Computed values

monoclinic hafnia, (C<sub>O</sub> + Nb<sub>Hf</sub>) complex, charge -2, spin 1/2, on the O site with 4 Hf at a mean 2.20 Å, about C1 symmetry, nucleus: Nb with 1 C at 1.99 Å and 6 O at 2.10 to 2.36 Å, part of the defect and with the most spin | PBEsol on HSE06 geometries (remark: transition-metal guests' couplings missed their lab check; the orbital term is left out, and may be large) | anisotropic hyperfine constant b of ⁹³Nb (A∥ = a + 2b) -77.6 MHz